Calculated properties

Compound & Symmetry & Case & Method & Remark & ⁶⁹Ga nuclear quadrupole coupling eQV_zz/h [MHz] & ∫(ρ↑ − ρ↓) dV over the atom's Voronoi cell [electrons] \\
\hline
wurtzite GaN & P63mc & Mn on Ga's site next to a vacancy of N, charge -1, spin 2, about C1 symmetry, nucleus: Ga with 3 N at 1.97 to 2.02 Å, 2.76 Å from the atom with the most spin & DD-PBE0 on HSE06 geometries & may be spin-contaminated & 13.2 & -0.193 \\
monoclinic Ga$_{2}$O$_{3}$ & - & selenium substituting for oxygen (SeO), charge +1, spin 1/2, on the O site with 3 Ga at a mean 1.91 Å, about C1 symmetry, nucleus: Ga with 4 O at 1.82 to 1.88 Å, 2.99 Å from the atom with the most spin & PBEsol on HSE06 geometries & this charge is never the stable one & 16.7 & 0.001 \\